| Compound | Space group | System | Method | Remark | Result |
|---|---|---|---|---|---|
| InGa3AsSb3 | P3m1 | - | SevenNet-0 (machine-learned potential) | - | formation energy per atom -0.2 eV/atom |
| InAl2C | R-3m | - | PBEsol | - | average DOS within approximately ±0.2 eV of the Fermi level 0.142 states/eV per atom; G_VRH 46.16 GPa; Young's modulus E in the Hill approximation 120.5 GPa; C11 226.6 GPa; C12 54.09 GPa; C13 19.81 GPa |
| Ba8LaYN10 | P4 | - | PBEsol | - | average DOS within approximately ±0.4 eV of the Fermi level 1.008 states/eV per atom |
| YbAu2 | Fd-3m | - | TPSS | - | average DOS within approximately ±0.2 eV of the Fermi level 0.554 states/eV per atom |
| Ti3Pt4Bi4 | I-42m | +1% biaxial strain in the (100) plane | r2SCAN | - | energy difference ΔE with respect to the unstrained lattice 1.749 meV/atom; avg. in-plane stress (+ = tension) 1.279 GPa |
| Ru2Co11NiZn2 | I4/mmm | +2% biaxial strain in the (001) plane, other dimensions held | PBEsol | doubtful | energy difference ΔE with respect to the unstrained lattice 12.04 meV/atom |
| PdNiSn6 | P-1 | - | PET-OMat-S (machine-learned potential) | - | average volume per atom 25 Å^3/atom |
| RbAuH2S2 | Pm | - | rev-vdW-DF2 | - | calculated direct band gap 0.998 eV |